Relaxed structures from a DFT study of an N dangling bond (backed by two Si) near the interface of Si3N4 on GaN(1-100)

They can include metastable forms and reference structures, such as a clean host or a free molecule. Learned potentials proposed many of the starting structures, and made any amorphous part.

A periodic cell (Ga80H17N150Si50, charge -1), relaxed in r2SCAN:
297
Lattice="12.7344 0 0 0 10.3688 0 -0.7444 -0.0573 24.4299" pbc="T T T"
Ga 4.687 2.42 0.443
Ga 7.787 2.603 0.435
Ga 10.942 2.437 0.519
N 4.555 4.462 0.537
N 1.426 9.604 0.622
Ga 1.47 2.522 0.66
N 1.298 4.569 0.702
N 7.699 4.61 0.683
N 10.846 9.685 0.7
N 10.834 4.453 0.756
Ga 1.28 7.683 0.91
Ga 4.558 7.748 0.938
Ga 10.833 7.72 0.929
N 4.734 9.688 0.863
Ga 7.713 7.714 0.977
N 7.769 9.652 0.987
N 9.341 1.949 1.543
Ga 12.539 10.33 1.514
N 3.096 1.926 1.605
N 12.545 1.916 1.558
N 6.256 1.992 1.58
Ga 2.958 5.132 1.577
Ga 3.033 10.336 1.636
Ga 9.355 0.011 1.731
Ga 6.117 5.124 1.674
Ga 9.272 5.133 1.727
Ga 12.443 5.139 1.691
Ga 6.222 0.056 1.791
N 2.913 7.083 1.763
N 6.1 7.059 1.856
N 9.287 7.072 1.889
N 12.417 7.097 1.852
Ga 12.522 2.54 3.431
Ga 3.024 2.559 3.444
Ga 6.183 2.572 3.448
Ga 9.34 2.557 3.435
N 2.971 4.512 3.448
N 12.527 9.718 3.426
N 6.13 4.51 3.511
N 9.306 4.496 3.548
N 12.493 4.491 3.517
N 2.977 9.698 3.479
Ga 2.937 7.735 3.571
Ga 6.128 7.752 3.626
Ga 9.313 7.752 3.649
Ga 12.478 7.759 3.618
N 6.168 9.715 3.592
N 9.356 9.715 3.557
N 1.4 1.932 4.372
N 4.594 1.932 4.413
N 7.763 1.934 4.413
N 10.937 1.927 4.393
Ga 1.372 5.14 4.403
Ga 4.538 5.156 4.427
Ga 1.376 10.348 4.379
Ga 10.963 10.348 4.421
Ga 4.553 10.351 4.44
Ga 10.909 5.142 4.456
Ga 7.718 5.154 4.457
N 1.352 7.098 4.487
N 4.521 7.108 4.504
N 7.713 7.105 4.535
N 10.904 7.097 4.539
Ga 7.764 10.355 4.47
Ga 1.386 2.561 6.233
N 1.374 9.703 6.231
Ga 4.574 2.573 6.259
Ga 7.75 2.569 6.265
Ga 10.934 2.555 6.254
N 1.38 4.513 6.257
N 4.552 4.523 6.273
N 7.723 4.516 6.293
N 10.911 4.505 6.296
Ga 1.362 7.743 6.304
Ga 10.907 7.74 6.345
Ga 4.539 7.755 6.321
Ga 7.721 7.751 6.344
N 4.544 9.711 6.273
N 7.753 9.705 6.288
N 10.952 9.699 6.266
Ga 6.149 -0.011 7.165
N -0.198 1.919 7.188
N 2.974 1.936 7.185
N 6.158 1.943 7.21
N 9.345 1.924 7.195
Ga -0.216 5.136 7.194
Ga 9.312 5.142 7.224
Ga 2.965 5.156 7.203
Ga 6.138 5.162 7.221
N 2.948 7.11 7.226
N 6.126 7.116 7.248
N 9.307 7.096 7.249
N 12.509 7.092 7.223
Ga -0.195 10.334 7.188
Ga 2.949 10.35 7.177
Ga 9.354 10.339 7.174
Ga -0.193 2.536 9.048
Ga 2.981 2.585 9.032
Ga 9.344 2.553 9.05
N -0.212 4.487 9.032
Ga -0.244 7.726 9.044
Ga 2.95 7.758 9.046
N -0.184 9.682 9.026
N 2.958 9.714 9.011
N 6.151 9.726 8.976
N 9.343 9.681 8.985
Ga 6.163 2.595 9.066
N 2.982 4.534 9.052
N 6.144 4.537 9.061
N 9.292 4.5 9.064
Ga 9.284 7.727 9.079
Ga 6.131 7.771 9.076
Ga 4.565 0.036 9.87
Ga 7.755 -0.017 9.875
Ga 10.909 5.094 9.95
N 10.889 7.047 9.939
N 1.349 7.093 9.945
Ga 10.933 10.289 9.913
N 1.417 1.91 9.989
N 7.76 1.946 9.998
N 10.947 1.875 9.969
N 4.553 1.994 10.007
Ga 1.376 5.133 9.962
Ga 4.575 5.177 10.015
Ga 7.708 5.156 10.045
N 4.532 7.129 9.98
N 7.693 7.107 10.038
Ga 1.394 10.324 9.993
N 7.756 9.685 11.641
N 4.613 9.782 11.64
N 10.944 9.584 11.692
Ga 1.456 2.524 11.835
Ga 10.972 2.456 11.829
N 10.898 4.398 11.752
N 1.402 4.469 11.783
Ga 10.828 7.642 11.763
Ga 1.292 7.736 11.75
Ga 4.487 7.824 11.782
Ga 7.798 2.598 11.863
Ga 4.563 2.676 11.873
N 7.658 4.549 11.905
N 4.607 4.622 11.88
Ga 7.649 7.761 11.899
N 1.427 9.693 11.853
Ga 6.224 0.05 12.548
N 6.171 1.972 12.649
N -0.306 6.958 12.629
Ga 9.356 10.143 12.629
Ga -0.239 4.959 12.711
N 2.852 7.105 12.698
N 9.381 1.733 12.791
N -0.099 1.851 12.75
Ga 9.33 4.959 12.792
Ga 2.94 5.171 12.762
N 9.269 6.942 12.766
Ga -0.232 10.246 12.757
Ga 3.136 10.337 12.765
N 5.999 7.373 12.93
N 3.03 1.93 12.974
Ga 6.119 5.304 13.054
H 6.161 2.151 13.656
N 3.837 9.172 14.14
H 11.958 9.899 14.142
Si 2.666 7.986 14.226
N 8.955 9.197 14.213
Si -0.298 7.415 14.298
N 9.297 3.883 14.372
N -0.321 4.043 14.351
N 3.16 4.35 14.409
Si 9.274 7.54 14.45
Si 5.45 8.56 14.364
N 6.366 9.976 14.374
Si 9.575 2.191 14.517
Si -0.108 2.383 14.462
Si 2.907 2.665 14.65
N 1.052 8.451 14.605
N 6.018 5 14.99
N 10.882 7.514 14.96
N 11.164 1.777 15.127
Si 7.87 10.041 15.198
N 1.396 2.147 15.393
N 0.292 6.281 15.411
Si 4.473 4.426 15.52
N 8.423 6.324 15.491
H 11.169 0.866 15.572
N 8.577 1.229 15.629
N 2.873 7.147 15.68
N 5.567 7.574 15.747
N 4.267 2.654 15.797
Si 9.176 4.684 15.86
Si -0.364 4.824 15.855
H 10.938 7.306 15.952
Si 6.764 6.315 16.064
Si 1.272 7.441 16.092
H 7.319 3.524 16.467
N 10.774 4.854 16.518
N 7.681 9.042 16.556
Si 4.19 7.111 16.689
H 6.707 8.8 16.709
N 2.215 0.109 16.889
N 8.251 3.559 16.88
N 4.249 5.367 16.977
Si 1.611 1.755 17.146
H 1.589 4.861 17.114
N 0.645 4.503 17.234
Si 8.64 1.882 17.307
Si 4.418 2.245 17.466
N 0.776 8.019 17.559
H 9.886 9.767 17.59
Si 1.028 9.717 17.849
N 6.612 6.25 17.885
N 12.034 9.948 17.939
N 4.771 0.604 18.009
Si 8.515 9.456 17.97
N 2.842 2.526 18.136
Si 10.846 5.348 18.132
N 3.817 8.097 18.062
Si 3.426 9.839 18.093
N 5.616 3.288 18.23
Si 5.374 5.098 18.238
N 7.727 0.669 18.304
N 0.227 2.004 18.27
N 10.094 2.116 18.28
N 10.883 7.04 18.303
Si 12.066 8.21 18.47
Si 11.492 1.046 18.711
Si 0.367 3.706 18.728
H 2.305 6.218 18.859
Si 6.191 0.275 19.021
N 9.324 5.129 18.981
N 8.452 8.081 18.993
N 11.572 4.226 19.242
N 2.08 9.847 19.23
Si 9.953 3.523 19.419
Si 9.515 6.835 19.416
Si 3.414 7.001 19.405
Si 6.861 7.521 19.416
N 5.997 9.009 19.371
N 4.736 5.848 19.68
Si 5.791 2.779 19.905
Si 2.771 2.898 19.862
N 1.567 4.17 19.917
H 7.464 4.455 19.97
N -0.148 8.361 20.075
H 5.366 8.964 20.17
N 11.043 0.449 20.365
N 6.001 1.177 20.503
N 4.315 3.292 20.507
Si 1.483 8.928 20.516
N 6.948 3.836 20.598
N 2.821 7.838 20.809
N 9.454 2.824 20.938
N 2.124 1.811 20.996
H 12.077 3.346 20.959
N 10.038 6.9 21.007
N 6.884 7.159 21.047
Si 4.822 4.836 21.11
H 10.798 6.242 21.193
Si 11.867 9.492 21.174
H 2.788 1.147 21.372
Si 1.764 4.98 21.464
Si 10.622 1.702 21.56
N -0.627 2.524 21.551
N 0.693 9.78 21.805
Si 8.021 3.234 21.878
N 3.365 5.253 21.865
Si 0.968 2.313 22.15
Si 5.887 0.992 22.296
N 1.154 6.383 22.354
Si 9.772 7.818 22.388
Si 6.926 8.189 22.382
H 11.57 3.88 22.483
Si 2.633 7.43 22.496
N 10.985 9.047 22.548
N 1.237 3.91 22.664
N 5.572 4.821 22.706
N 8.511 9.018 22.652
N 5.735 9.579 22.675
N 7.121 2.09 22.903
N 8.457 4.591 22.86
N 11.46 4.825 22.872
N 2.687 9.169 23.113
N 10.146 1.311 23.201
N 4.421 1.254 23.304
Si 0.337 5.184 23.424
Si 4.076 5.283 23.434
Si 9.821 10.005 23.382
Si 1.217 10.068 23.381
Si 6.997 5.366 23.473
Si 4.189 9.914 23.526
N 1.025 1.38 23.563
Si 9.953 5.147 23.574
N 9.897 6.809 23.736
N 3.735 6.912 23.699
N 6.882 7.04 23.686
H 0.028 6.805 24.091
H 6.963 9.824 24.422

A periodic cell (Ga80H17N150Si50, net moment 1 μB), relaxed in r2SCAN:
297
Lattice="12.7344 0 0 0 10.3688 0 -0.7444 -0.0573 24.4299" pbc="T T T"
H 7.715 9.922 0.013
Ga 4.691 2.439 0.451
Ga 10.956 2.451 0.532
Ga 7.796 2.611 0.45
N 4.568 4.481 0.505
N 1.433 9.62 0.614
Ga 1.478 2.535 0.661
N 1.311 4.58 0.689
N 7.711 4.625 0.685
N 10.855 9.696 0.705
N 10.847 4.463 0.75
Ga 1.287 7.699 0.908
Ga 10.843 7.73 0.942
Ga 4.563 7.758 0.935
N 4.745 9.7 0.866
Ga 7.714 7.727 0.998
N 7.776 9.665 0.998
N 9.349 1.96 1.542
Ga 12.551 10.342 1.527
N 3.105 1.939 1.602
N 12.556 1.926 1.559
N 6.262 2.005 1.579
Ga 2.967 5.141 1.572
Ga 3.039 10.348 1.642
Ga 9.365 0.023 1.745
Ga 6.119 5.134 1.673
Ga 9.29 5.141 1.736
Ga 12.46 5.147 1.691
Ga 6.227 0.07 1.806
N 2.921 7.093 1.752
N 12.429 7.106 1.848
N 6.102 7.068 1.852
N 9.291 7.081 1.888
Ga 12.528 2.546 3.438
Ga 3.028 2.566 3.448
Ga 9.344 2.562 3.445
N 2.977 4.519 3.438
N 12.532 9.722 3.426
Ga 6.186 2.58 3.456
N 6.132 4.517 3.503
N 9.311 4.501 3.547
N 12.498 4.497 3.512
N 2.98 9.704 3.475
Ga 2.942 7.74 3.57
Ga 6.129 7.757 3.631
Ga 12.485 7.763 3.621
N 6.17 9.719 3.595
N 9.361 9.72 3.56
Ga 9.317 7.757 3.656
N 1.405 1.936 4.371
N 4.597 1.936 4.412
N 7.766 1.937 4.412
N 10.941 1.93 4.393
Ga 1.377 5.144 4.404
Ga 4.54 5.159 4.428
Ga 1.381 10.352 4.385
Ga 4.554 10.354 4.446
Ga 10.968 10.351 4.428
Ga 7.767 -0.01 4.477
Ga 10.915 5.145 4.46
Ga 7.72 5.158 4.46
N 1.358 7.101 4.482
N 4.524 7.111 4.5
N 7.715 7.108 4.532
N 10.909 7.1 4.535
Ga 1.387 2.56 6.237
N 1.375 9.702 6.23
Ga 4.573 2.572 6.263
Ga 7.75 2.568 6.27
Ga 10.934 2.555 6.259
N 1.38 4.512 6.253
N 4.551 4.523 6.27
N 7.721 4.515 6.289
N 10.911 4.504 6.295
Ga 1.364 7.742 6.304
Ga 10.907 7.74 6.346
Ga 4.538 7.754 6.322
Ga 7.72 7.75 6.346
N 4.543 9.71 6.273
N 7.752 9.704 6.289
N 10.951 9.698 6.266
Ga 6.147 -0.014 7.168
N -0.198 1.917 7.187
N 2.974 1.933 7.185
N 6.157 1.94 7.21
N 9.345 1.922 7.195
Ga -0.216 5.134 7.194
Ga 9.311 5.14 7.224
Ga 2.963 5.154 7.204
Ga 6.136 5.159 7.222
N 2.948 7.107 7.223
N 6.124 7.113 7.245
N 9.306 7.093 7.245
N 12.51 7.089 7.218
Ga -0.195 10.332 7.191
Ga 2.949 10.348 7.18
Ga 9.353 10.337 7.177
Ga -0.199 2.53 9.049
Ga 2.976 2.579 9.033
N -0.217 4.481 9.03
N 2.976 4.528 9.05
Ga -0.248 7.72 9.041
Ga 2.946 7.753 9.046
N -0.189 9.677 9.026
N 2.954 9.708 9.013
N 6.145 9.721 8.978
N 9.337 9.675 8.986
Ga 9.339 2.547 9.051
Ga 6.158 2.589 9.067
N 6.138 4.531 9.059
N 9.286 4.495 9.062
Ga 9.28 7.721 9.077
Ga 6.126 7.766 9.075
Ga 4.561 0.028 9.875
Ga 7.749 -0.023 9.878
Ga 10.903 5.087 9.948
N 10.886 7.04 9.933
N 1.345 7.086 9.942
Ga 10.928 10.283 9.912
N 1.411 1.903 9.989
N 7.755 1.939 10
N 10.941 1.868 9.97
N 4.549 1.986 10.007
Ga 1.369 5.127 9.96
Ga 7.703 5.149 10.042
Ga 4.567 5.17 10.012
N 4.527 7.122 9.979
N 7.687 7.1 10.035
Ga 1.389 10.318 9.993
N 7.745 9.676 11.644
N 4.607 9.774 11.648
Ga 1.284 7.728 11.745
N 10.935 9.576 11.692
Ga 10.96 2.446 11.829
Ga 1.444 2.517 11.832
N 10.887 4.388 11.751
N 1.39 4.461 11.783
Ga 10.823 7.635 11.754
Ga 4.477 7.816 11.779
Ga 7.788 2.586 11.865
Ga 4.555 2.664 11.87
N 7.646 4.538 11.904
N 4.592 4.611 11.878
Ga 7.639 7.752 11.893
N 1.419 9.685 11.854
Ga 6.218 0.041 12.56
N -0.313 6.952 12.627
Ga 9.346 10.131 12.629
N 6.161 1.962 12.656
Ga -0.251 4.951 12.709
N 2.842 7.098 12.7
N 9.37 1.718 12.798
N -0.11 1.843 12.75
Ga 9.32 4.946 12.79
Ga 2.926 5.164 12.76
N 9.263 6.931 12.754
Ga -0.242 10.238 12.753
Ga 3.124 10.327 12.765
N 5.989 7.362 12.931
N 3.018 1.921 12.971
Ga 6.103 5.291 13.032
H 6.151 2.148 13.661
N 3.823 9.165 14.149
H 11.952 9.887 14.14
Si 2.651 7.977 14.226
N 8.942 9.182 14.213
Si -0.311 7.41 14.293
N 9.283 3.861 14.372
N -0.347 4.033 14.351
N 3.137 4.342 14.413
Si 9.268 7.527 14.431
Si 5.435 8.551 14.359
N 6.36 9.96 14.392
Si 9.565 2.171 14.522
Si -0.125 2.374 14.459
Si 2.89 2.653 14.637
N 1.039 8.443 14.616
N 5.992 4.984 14.976
N 10.87 7.506 14.955
N 11.154 1.763 15.135
Si 7.867 10.014 15.214
N 1.382 2.141 15.389
N 0.272 6.272 15.409
Si 4.45 4.411 15.515
N 8.411 6.304 15.457
H 11.164 0.848 15.569
N 8.572 1.201 15.651
N 2.854 7.123 15.677
N 5.552 7.556 15.742
N 4.259 2.639 15.781
Si 9.164 4.668 15.852
Si -0.386 4.818 15.851
H 10.922 7.3 15.947
Si 6.754 6.291 15.998
Si 1.253 7.426 16.093
H 7.316 3.495 16.454
N 10.753 4.86 16.523
N 7.687 9.014 16.581
Si 4.17 7.09 16.677
H 6.718 8.723 16.686
N 2.196 0.098 16.875
N 8.242 3.54 16.881
N 4.227 5.345 17
Si 1.597 1.75 17.134
H 1.58 4.836 17.087
N 0.632 4.497 17.224
Si 8.625 1.859 17.317
Si 4.415 2.226 17.443
N 0.761 7.994 17.573
N 6.628 6.213 17.808
Si 1.01 9.703 17.836
H 9.858 9.681 17.754
N 12.019 9.938 17.937
N 4.761 0.586 17.999
N 3.799 8.088 18.046
Si 8.457 9.411 18.034
N 2.842 2.518 18.119
Si 10.812 5.358 18.134
Si 3.406 9.84 18.075
N 5.638 3.267 18.195
Si 5.412 5.07 18.196
N 7.695 0.638 18.34
N 0.217 2.002 18.268
N 10.077 2.099 18.291
N 10.829 7.055 18.323
Si 12.043 8.203 18.48
Si 11.487 1.041 18.71
Si 0.349 3.708 18.717
Si 6.149 0.238 19.038
N 9.294 5.116 18.998
H 2.513 6.073 18.974
N 8.314 8.008 19.05
N 11.555 4.232 19.232
N 2.067 9.853 19.214
Si 6.675 7.389 19.347
Si 9.948 3.512 19.417
Si 9.461 6.819 19.435
Si 3.489 7.053 19.434
N 5.918 8.969 19.427
N 5.012 6.033 19.716
Si 2.766 2.923 19.829
Si 5.796 2.776 19.875
N 1.555 4.182 19.902
H 7.495 4.405 19.932
N -0.149 8.362 20.082
H 5.345 8.977 20.271
N 11.051 0.458 20.375
N 4.327 3.385 20.41
N 5.95 1.181 20.506
Si 1.484 8.943 20.507
N 6.945 3.845 20.589
N 2.852 7.887 20.809
N 9.457 2.827 20.943
N 2.158 1.845 20.99
H 12.089 3.364 20.951
N 10.026 6.915 21.013
Si 4.894 4.856 21.098
N 7.04 7.226 21.061
H 10.803 6.271 21.178
Si 11.879 9.506 21.176
H 2.798 1.143 21.334
Si 1.794 5.007 21.441
N -0.609 2.545 21.547
Si 10.642 1.717 21.565
N 3.411 5.288 21.802
N 0.707 9.798 21.798
Si 8.031 3.245 21.882
Si 0.993 2.342 22.142
Si 5.883 1.024 22.302
N 1.191 6.408 22.34
Si 9.804 7.828 22.402
H 11.592 3.91 22.471
Si 2.641 7.475 22.497
Si 6.969 8.283 22.478
N 1.272 3.942 22.648
N 11.008 9.057 22.558
N 5.606 4.876 22.69
N 8.541 9.042 22.657
N 5.751 9.601 22.687
N 7.122 2.112 22.901
N 8.473 4.61 22.854
N 11.482 4.856 22.861
N 2.696 9.199 23.114
N 10.167 1.328 23.206
N 4.429 1.273 23.306
Si 0.362 5.209 23.416
Si 4.086 5.312 23.403
Si 9.861 10.028 23.4
Si 1.223 10.095 23.379
Si 7.028 5.375 23.498
Si 4.191 9.938 23.544
N 1.039 1.406 23.554
Si 9.976 5.16 23.574
N 9.9 6.821 23.746
N 3.755 6.939 23.678
N 6.888 7.061 23.683
H 0.043 6.811 24.085

A periodic cell (Ga80H17N150Si50, charge +1), relaxed in r2SCAN:
297
Lattice="12.7344 0 0 0 10.3688 0 -0.7444 -0.0573 24.4299" pbc="T T T"
H 7.726 10.018 0.034
Ga 4.681 2.515 0.486
Ga 10.966 2.493 0.546
Ga 7.806 2.675 0.487
N 4.577 4.541 0.5
N 1.436 9.657 0.618
Ga 1.475 2.575 0.665
N 10.857 4.506 0.745
N 1.316 4.623 0.677
N 7.726 4.7 0.678
N 10.866 9.741 0.712
Ga 1.295 7.736 0.911
Ga 4.572 7.809 0.924
Ga 7.74 7.772 0.926
Ga 10.86 7.776 0.942
N 4.734 9.762 0.884
N 7.785 9.711 1.003
Ga 12.557 0.012 1.54
N 9.357 2.003 1.549
N 3.098 1.986 1.608
N 12.562 1.964 1.567
N 6.267 2.054 1.585
Ga 2.971 5.183 1.571
Ga 3.031 0.027 1.662
Ga 6.128 5.191 1.672
Ga 9.305 5.192 1.742
Ga 12.472 5.182 1.694
N 2.936 7.135 1.74
Ga 6.235 0.113 1.819
Ga 9.374 0.062 1.758
N 6.132 7.126 1.809
N 12.44 7.14 1.842
N 9.293 7.13 1.865
Ga 12.533 2.576 3.448
N 2.981 4.553 3.433
N 12.537 9.75 3.429
Ga 3.027 2.601 3.458
Ga 6.191 2.617 3.466
Ga 9.351 2.596 3.456
N 9.317 4.535 3.543
N 12.504 4.527 3.51
N 6.138 4.556 3.494
N 2.981 9.734 3.482
Ga 2.949 7.77 3.567
Ga 6.145 7.79 3.61
Ga 9.318 7.789 3.646
Ga 12.491 7.792 3.622
N 6.175 9.751 3.596
N 9.366 9.751 3.564
Ga 1.383 0.007 4.394
Ga 10.973 0.006 4.435
N 1.408 1.96 4.375
N 4.599 1.963 4.41
N 7.77 1.966 4.412
N 10.946 1.955 4.396
Ga 1.382 5.169 4.407
Ga 4.545 5.188 4.427
Ga 4.558 0.012 4.45
Ga 7.772 0.017 4.482
Ga 7.726 5.186 4.461
Ga 10.921 5.171 4.463
N 1.366 7.126 4.476
N 4.538 7.139 4.481
N 7.721 7.135 4.521
N 10.911 7.126 4.524
Ga 1.388 2.575 6.243
N 1.376 9.715 6.233
Ga 4.575 2.587 6.265
Ga 7.753 2.584 6.274
Ga 10.938 2.569 6.264
N 1.383 4.526 6.252
N 4.554 4.538 6.264
N 7.724 4.53 6.286
N 10.915 4.518 6.293
Ga 1.367 7.756 6.303
Ga 4.545 7.768 6.314
Ga 7.723 7.765 6.341
Ga 10.91 7.753 6.343
N 4.545 9.723 6.271
N 7.754 9.719 6.288
N 10.955 9.711 6.267
Ga 2.951 -0.014 7.181
Ga 6.149 -0.005 7.168
N -0.196 1.925 7.19
N 2.976 1.941 7.185
N 6.159 1.949 7.209
N 9.347 1.931 7.195
Ga -0.213 5.143 7.197
Ga 9.314 5.15 7.224
Ga 2.966 5.162 7.202
Ga 6.138 5.169 7.22
N -0.221 7.097 7.214
N 2.955 7.115 7.216
N 6.127 7.121 7.239
N 9.309 7.102 7.24
Ga -0.193 10.34 7.194
Ga 9.355 10.346 7.178
Ga 2.976 2.575 9.034
N -0.216 4.479 9.032
N 2.975 4.523 9.047
Ga -0.245 7.718 9.04
Ga 2.947 7.749 9.041
N -0.187 9.674 9.026
N 2.954 9.704 9.01
N 6.145 9.718 8.976
N 9.339 9.674 8.984
Ga -0.198 2.529 9.052
Ga 9.34 2.547 9.051
Ga 6.158 2.586 9.066
N 6.138 4.529 9.057
N 9.288 4.494 9.061
Ga 9.282 7.72 9.073
Ga 6.126 7.763 9.071
Ga 4.56 0.017 9.872
Ga 10.905 5.082 9.948
N 10.888 7.034 9.931
N 1.349 7.077 9.944
Ga 7.749 10.34 9.872
Ga 10.929 10.278 9.909
N 1.411 1.893 9.991
N 7.756 1.933 9.998
N 10.941 1.863 9.972
N 4.548 1.976 10.006
Ga 1.371 5.118 9.963
Ga 7.704 5.143 10.036
Ga 4.565 5.16 10.006
N 4.527 7.111 9.977
N 7.688 7.093 10.03
Ga 1.39 10.308 9.993
N 4.602 9.75 11.643
N 7.742 9.663 11.638
Ga 10.826 7.623 11.75
Ga 1.287 7.707 11.748
N 10.936 9.565 11.688
Ga 10.959 2.434 11.829
Ga 1.44 2.498 11.833
N 1.389 4.443 11.789
N 10.887 4.376 11.755
Ga 4.471 7.791 11.776
Ga 4.551 2.641 11.865
Ga 7.785 2.57 11.859
N 7.646 4.524 11.901
N 4.584 4.589 11.874
Ga 7.639 7.739 11.883
N 1.419 9.663 11.856
Ga 6.211 0.023 12.545
N -0.313 6.937 12.633
Ga 9.345 10.118 12.615
N 6.159 1.945 12.652
Ga -0.252 4.933 12.713
N 9.263 6.918 12.748
N 2.838 7.067 12.722
Ga -0.244 10.219 12.747
N 9.366 1.703 12.801
N -0.112 1.823 12.756
Ga 9.319 4.932 12.786
Ga 2.924 5.131 12.77
Ga 3.12 10.296 12.759
N 5.989 7.336 12.929
N 3.017 1.885 12.971
Ga 6.098 5.259 13.004
H 6.148 2.125 13.658
H 11.959 9.86 14.137
Si 2.649 7.955 14.242
N 3.822 9.138 14.153
N 8.947 9.173 14.205
Si -0.314 7.396 14.296
Si 5.433 8.518 14.341
N 9.291 3.843 14.375
N -0.335 4.008 14.359
N 3.144 4.279 14.417
Si 9.27 7.516 14.419
N 6.348 9.935 14.374
Si 9.566 2.152 14.522
Si -0.126 2.346 14.462
Si 2.893 2.59 14.636
N 1.038 8.426 14.636
N 5.987 4.921 14.955
N 10.865 7.489 14.96
N 11.151 1.74 15.143
Si 7.854 10.001 15.187
N 1.384 2.096 15.399
N 0.268 6.254 15.415
N 8.411 6.28 15.445
Si 4.453 4.339 15.508
H 11.16 0.814 15.556
N 8.565 1.178 15.661
N 2.849 7.123 15.716
N 5.552 7.501 15.725
N 4.267 2.559 15.8
Si 9.178 4.65 15.851
Si -0.377 4.795 15.853
Si 6.749 6.224 15.932
H 10.913 7.263 15.946
Si 1.241 7.408 16.105
H 7.347 3.445 16.413
N 10.761 4.855 16.532
N 7.65 9.008 16.541
H 6.694 8.672 16.622
Si 4.183 7.042 16.678
N 2.225 0.06 16.886
N 8.252 3.512 16.881
N 4.202 5.281 16.991
Si 1.614 1.722 17.139
H 1.597 4.806 17.074
N 0.649 4.471 17.222
Si 8.644 1.832 17.317
Si 4.446 2.124 17.463
N 0.76 7.967 17.596
N 6.61 6.102 17.743
H 9.847 9.562 17.769
Si 1.009 9.679 17.834
N 12.02 9.924 17.943
Si 8.429 9.323 17.991
N 4.81 0.467 18.121
N 2.881 2.446 18.14
Si 10.818 5.349 18.142
N 3.896 8.055 18.092
Si 3.397 9.795 18.102
N 5.669 3.182 18.188
Si 5.395 4.96 18.151
N 0.237 1.985 18.276
N 10.083 2.078 18.297
N 7.724 0.55 18.407
N 10.818 7.048 18.353
Si 12.039 8.194 18.498
Si 11.503 1.031 18.72
Si 0.361 3.696 18.719
N 8.208 7.892 18.931
N 9.293 5.095 18.998
H 2.566 6.011 19.001
Si 6.224 0.221 19.184
N 11.561 4.218 19.227
Si 6.604 7.185 19.226
N 2.057 9.821 19.22
Si 9.956 3.497 19.415
Si 9.417 6.807 19.399
Si 3.509 7.017 19.461
N 5.094 5.993 19.678
Si 2.779 2.906 19.838
N 5.942 8.84 19.805
Si 5.821 2.767 19.886
N 1.579 4.176 19.891
H 7.523 4.372 19.903
N -0.164 8.352 20.102
H 4.953 8.87 20.064
N 11.07 0.474 20.383
N 4.351 3.382 20.394
Si 1.47 8.93 20.522
N 5.995 1.203 20.579
N 6.952 3.868 20.589
N 2.886 7.903 20.808
N 9.453 2.834 20.945
N 6.54 7.94 20.877
N 2.167 1.851 21.013
H 12.088 3.41 20.953
N 9.791 6.927 21.033
Si 4.936 4.835 21.107
Si 11.871 9.511 21.188
H 10.488 6.205 21.254
H 2.817 1.181 21.403
Si 1.821 5.027 21.435
N -0.604 2.583 21.536
Si 10.657 1.742 21.573
N 3.446 5.288 21.775
N 0.698 9.786 21.815
Si 8.047 3.279 21.9
Si 0.991 2.378 22.147
N 1.236 6.442 22.332
Si 5.859 1.131 22.391
Si 9.72 7.892 22.416
H 11.589 3.976 22.461
Si 2.661 7.538 22.511
Si 6.895 8.493 22.489
N 10.964 9.077 22.541
N 1.274 3.981 22.64
N 5.63 4.908 22.688
N 8.507 9.153 22.695
N 8.487 4.664 22.836
N 11.485 4.926 22.839
N 5.73 9.761 22.803
N 7.124 2.188 22.942
N 2.706 9.261 23.111
N 10.186 1.373 23.214
N 4.372 1.392 23.326
Si 0.372 5.261 23.407
Si 4.101 5.355 23.39
Si 1.214 10.131 23.389
Si 9.862 10.082 23.416
Si 7.046 5.428 23.488
N 1.018 1.439 23.553
Si 9.986 5.211 23.582
N 6.917 7.132 23.554
Si 4.16 10.05 23.587
N 9.877 6.871 23.744
N 3.783 6.986 23.661
H 0.056 6.856 24.071
